Simulation summary

| Formula | Space group | System | Method | Remark | Result | expt. |
|---|---|---|---|---|---|---|
| Sr2Pt3AuSi4 | No. 115 | neutral Pt-on-Au antisite, supercell of 40 atoms | r2SCAN+SOC | - | D(E) averaged from about 0.4 eV below to about 0.4 eV above E_F 0.405 states/eV per atom | - |
| MAX-phase Ti2GaN | - | Hg dopant on a Ga site, 1 of 8 replaced | HSE03 | - | D(E) averaged from about 0.4 eV below to about 0.4 eV above E_F 0.349 states/eV per atom | - |
| TaVGe | P-62m | - | LDA (VWN) | - | D(E) averaged from about 0.4 eV below to about 0.4 eV above E_F 0.854 states/eV per atom; spin polarisation in the vicinity of the Fermi level -8.65 %; highest spin magnetic moment among all atomic sites 0.736 Bohr magnetons | - |
| Zr2Nb2Ta4SiGe3 | No. 107 | - | AM05 | - | D(E) averaged from about 0.4 eV below to about 0.4 eV above E_F 0.463 states/eV per atom | - |
| Co4PdPt3 | No. 8 | - | r2SCAN | - | D(E) averaged from about 0.4 eV below to about 0.4 eV above E_F 0.772 states/eV per atom; spin polarisation in the vicinity of the Fermi level -68.57 %; highest spin magnetic moment among all atomic sites 2.135 Bohr magnetons | - |
| Y4AsTe3 | No. 65 | - | r2SCAN | - | D(E) averaged from about 0.4 eV below to about 0.4 eV above E_F 0.433 states/eV per atom | - |
| Ca4AuAg2 | No. 166 | neutral Ca vacancy (5-fold site), supercell of 28 atoms | PBEsol | - | D(E) averaged from about 0.4 eV below to about 0.4 eV above E_F 0.672 states/eV per atom | - |
| γ-trititanium pentoxide | - | W dopant on a Ti site (site 1 of 2), dopant: W, 16.7% | HSE12 | doubtful: a missing or small moment may come from starting with too little spin, or none | D(E) averaged from about 0.4 eV below to about 0.4 eV above E_F 0.027 states/eV per atom | - |
| CaPdRhGe2 | No. 119 | neutral Pd vacancy, supercell of 25 atoms | r2SCAN | - | D(E) averaged from about 0.4 eV below to about 0.4 eV above E_F 0.461 states/eV per atom | - |
| BaPd4Bi2 | P42/mnm | neutral Pd-on-Ba antisite, 28-atom cell | r2SCAN | - | D(E) averaged from about 0.4 eV below to about 0.4 eV above E_F 0.551 states/eV per atom | - |
| Y2IrPdC | P4/mmm | Lu substituting for Y, 1 in 12 | mBEEF | - | D(E) averaged from about 0.4 eV below to about 0.4 eV above E_F 0.393 states/eV per atom | - |
| tetramanganese nitride (Mn4N) | No. 221 | - | LDA | - | D(E) averaged from about 0.4 eV below to about 0.4 eV above E_F 1.041 states/eV per atom; spin polarisation in the vicinity of the Fermi level 35.63 %; highest spin magnetic moment among all atomic sites 2.411 Bohr magnetons | ordered moment = 0.9 μB (perovskite type, for Mn, Mn(f) site, antiparallel to Mn(e)) |